DFT results

r2SCAN predicts that FeCo6 [C2/m] has a highest magnetic moment on any atom of 2.96 μ_B, a μ_0M of 2.15 T, an unsigned degree of spin polarisation at E_F of 69 % and a ferromagnetic stabilization energy relative to the lowest competing magnetic order of 174 meV per magnetic atom.